Simulation summary

According to DD-RSH-CAM, Ir on Si's site in 4H-SiC (P63mc) (on the 2b site with 4 C neighbours at a mean 1.89 Å) has a shortest Ir–C bond length, q = +1 of 1.96 Å, an off-centre displacement of the Ir atom at charge +1 of 0.02 Å, a shortest Ir–C bond length, q = 0 of 1.99 Å, an off-centre displacement of the Ir atom at charge 0 of 0.03 Å, a shortest Ir–C bond length, q = -1 of 2.00 Å and an off-centre displacement of the Ir atom at charge -1 of 0.02 Å.